ilmenite lithium niobate | MACE-MPA-0 (machine-learned potential) | structural energy difference relative to the R-3c form: -19.34 meV per atom